Computed values

| compound | case | functional | remark | result |
|---|---|---|---|---|
| bond scission in SiCl₂N(CH₃)₂* to give N(CH₃)₂* and SiCl₂* on ZrSi₂(021) with Si termination (axis convention c < a < b) | - | r²SCAN+rVV10//rev-vdW-DF2 | not checked against measurements | reaction energy (each species adsorbed separately) -0.58 eV |
| MnCl₂(101̄4) | reaction Mn(PMe3)* + 2 Cl* → Mn vacancy + MnCl2(PMe3)(g) at a top Mn atom (originally bonded to 5 Cl), 1.58 nm^2 surface supercell | rev-vdW-DF2//r²SCAN+rVV10 | not checked against measurements | desorption energy of the etch product 2.42 eV |
| the gas-phase ion-pair formation e⁻ + TaO2(OH) → TaO2⁺ + OH⁻ + e⁻ | - | CCSD(T)//ωB97X-D3(BJ) | not checked against measurements | thermochemical threshold energy at 0 K 11.69 eV |
| Σ27 (552)[1-10] symmetric tilt grain boundary in fcc Al | - | PBEsol | not checked against measurements | work of separation 1.70 J/m² |